{"formula": "Ca3Fe3N5", "sg": "P-1", "case": "(10-1) surface plane, outermost layer Ca, subsurface Fe", "xc": "DFT-r2SCAN", "surface relaxation Δz of the outer Ca atoms (relative to the slab center, outward positive) [angstrom]": -0.22}
{"formula": "NiIrF6", "sg": "P-31c", "case": "(10-10) surface plane, outermost layer NiF4, subsurface Ir2F4", "xc": "DFT-r2SCAN", "magnetic moment within the atomic spheres of the uppermost Ni atoms [Bohr magnetons]": 1.62, "magnetic moment within the atomic spheres of the uppermost Ir atoms [Bohr magnetons]": 0.49}
{"formula": "scandium(III) telluride (Sc2Te3)", "sg": "Fddd", "case": "(010) surface plane, outermost layer Sc2Te3, subsurface Sc2Te3", "xc": "r²SCAN+rVV10", "mean tensile surface stress (τ11 + τ22)/2 [N/m]": 0.7}
{"formula": "ScGa3N4", "sg": "Cm", "case": "(11-1) surface plane, outermost layer ScGaN2, subsurface Ga2N2, from the bulk band edges", "xc": "DFT-HSE06", "electron affinity (EA) [eV]": 1.28}
{"formula": "Ti6Al2N", "sg": "P-3m1", "case": "(0001) surface plane, outermost layer Ti3Al, subsurface N", "xc": "DFT-r2SCAN", "mean tensile surface stress (τ11 + τ22)/2 [N/m]": 1.4}
{"formula": "LaCuS2", "sg": "P21/c", "case": "(011) surface plane, outermost layer Cu, subsurface S, from the bulk band edges", "xc": "DFT-r2SCAN", "electron affinity (EA) [eV]": 3.29}
{"formula": "C", "sg": "Fd-3m", "case": "Ge on C's site next to interstitial H", "xc": "DFT-HSE06", "remark": "Ge_C–H_i(0) is lower with its parts further apart", "pairing energy (isolated defects minus complex) for EF at midgap [eV]": -0.37, "pairing energy (isolated defects minus complex) for neutral pair from neutral constituents [eV]": -0.37}
{"formula": "Hf3O3N2", "sg": "Cm", "case": "C_O defect, 2a position with (x, y, z) = (0.17, 0, 0.87)", "xc": "r²SCAN with HSE06 band edges", "remark": "further charges may be stable", "(3+/4+) thermodynamic transition level above the valence band edge [eV]": 0.85, "(3+/4+) thermodynamic transition level below the conduction band edge [eV]": 3.58, "(2+/3+) thermodynamic transition level above the valence band edge [eV]": 0.99, "(2+/3+) thermodynamic transition level below the conduction band edge [eV]": 3.44, "(2-/2+) thermodynamic transition level above the valence band edge [eV]": 1.68, "(2-/2+) thermodynamic transition level below the conduction band edge [eV]": 2.75}